Simulation summary

PBEsol on r2SCAN+rVV10 geometries predicts that an isolated slab with 6 metal-atom layers built from bulk P42/nmc HfO2 in the (101) orientation (indexed on a 3.6 × 3.6 × 5.2 Å cell, bare, doped with 2 Sc for Hf and 1 O vacancy per 45 Å² cell, dopants in the outermost cation layer) (remark: not checked against measurements; includes the doped film's leaving its phase) has a solution energy (taking up bixbyite Sc2O3 and giving off monoclinic HfO2) of -0.549 eV per Sc and an E_vac offset change vs. undoped film (dopant-side face − far face) of 1.76 eV.